orthorhombic CuAg₆Zn₅ in Immm | r²SCAN | bare plasma frequency ωpl: 8.44 eV | √⟨v_F²⟩: 12.8 ×10⁵ m/s | electrical resistivity times electron MFP: 9.20 ×10⁻¹⁶ Ω m² | minimum plasma frequency: 8.07 eV | Drude plasma energy (maximum over directions): 8.87 eV | product of resistivity and electron mean free path along the most favourable axis: 8.40 ×10⁻¹⁶ Ω m²
NiCoPdS4 in Imma | r²SCAN | bare plasma frequency ωpl: 3.17 eV | √⟨v_F²⟩: 4.07 ×10⁵ m/s | electrical resistivity times electron MFP: 20.5 ×10⁻¹⁶ Ω m² | minimum plasma frequency: 3.13 eV | Drude plasma energy (maximum over directions): 3.22 eV | product of resistivity and electron mean free path along the most favourable axis: 19.8 ×10⁻¹⁶ Ω m²
tetragonal ScMnNiP₂ in I4̄m2 | r²SCAN | bare plasma frequency ωpl: 1.86 eV | √⟨v_F²⟩: 2.46 ×10⁵ m/s | electrical resistivity times electron MFP: 36.3 ×10⁻¹⁶ Ω m² | minimum plasma frequency: 1.34 eV | Drude plasma energy (maximum over directions): 2.07 eV | product of resistivity and electron mean free path along the most favourable axis: 28.9 ×10⁻¹⁶ Ω m²
orthorhombic SrCaPdSi₃ in Fmmm | r²SCAN | bare plasma frequency ωpl: 3.22 eV | √⟨v_F²⟩: 5.16 ×10⁵ m/s | electrical resistivity times electron MFP: 25.6 ×10⁻¹⁶ Ω m² | minimum plasma frequency: 1.92 eV | Drude plasma energy (maximum over directions): 3.96 eV | product of resistivity and electron mean free path along the most favourable axis: 17.1 ×10⁻¹⁶ Ω m²
orthorhombic Ca₃Zn₆Ga₅ in Pmmn | r²SCAN | bare plasma frequency ωpl: 4.18 eV | √⟨v_F²⟩: 6.80 ×10⁵ m/s | electrical resistivity times electron MFP: 20.0 ×10⁻¹⁶ Ω m² | minimum plasma frequency: 3.64 eV | Drude plasma energy (maximum over directions): 4.89 eV | product of resistivity and electron mean free path along the most favourable axis: 14.4 ×10⁻¹⁶ Ω m²
tetragonal Y₅BSe₄ in I4/m | r²SCAN | bare plasma frequency ωpl: 3.85 eV | √⟨v_F²⟩: 6.65 ×10⁵ m/s | electrical resistivity times electron MFP: 22.3 ×10⁻¹⁶ Ω m² | minimum plasma frequency: 3.63 eV | Drude plasma energy (maximum over directions): 4.26 eV | product of resistivity and electron mean free path along the most favourable axis: 18.7 ×10⁻¹⁶ Ω m²
orthorhombic SrY₂Se₃ in Immm | r2SCAN+rVV10 | bare plasma frequency ωpl: 4.75 eV | √⟨v_F²⟩: 7.75 ×10⁵ m/s | electrical resistivity times electron MFP: 17.2 ×10⁻¹⁶ Ω m² | minimum plasma frequency: 4.22 eV | Drude plasma energy (maximum over directions): 5.06 eV | product of resistivity and electron mean free path along the most favourable axis: 14.9 ×10⁻¹⁶ Ω m²
monoclinic Ir₃Te₄Se₂ in C2/m | r²SCAN | bare plasma frequency ωpl: 2.01 eV | √⟨v_F²⟩: 4.22 ×10⁵ m/s | electrical resistivity times electron MFP: 54.8 ×10⁻¹⁶ Ω m² | minimum plasma frequency: 1.45 eV | Drude plasma energy (maximum over directions): 2.30 eV | product of resistivity and electron mean free path along the most favourable axis: 43.8 ×10⁻¹⁶ Ω m²